DFT results

Calculations on a Pt atom occupying a Si lattice site in 3C-SiC (total spin moment of 2 μB in the 0 charge state and 3 μB in the -1 charge state) with HSE06 (remark: the spin is unsure) yield a (0/−) CTL above the VBM of 1.74 eV and a (0/−) CTL below the CBM of 0.49 eV.